Calculated properties

compound  symmetry  method  threshold energy for direct absorption of 1 per micrometer [eV]  calculated onset–gap separation (E_onset − E_gap) [eV]  threshold energy for direct absorption of 10 per micrometer [eV]  α_direct at λ = 589 nm [per μm]  ideal solar cell efficiency η (thickness L = 0.5 μm, direct absorption) [%]
tetragonal Tl4Mn3Cl10  #139  r2SCAN+U+rVV10 shifted to the HSE06 gap  4.92  0.23  5.42  0.00  0.0